[SevenNet-l3i5 (machine-learned potential)] In5N2PSbAs [Cm]: energy relative to the composition-weighted average of In5N2PAs2 and In5N2PSb2 in their Cm forms = -4.756 meV atom⁻¹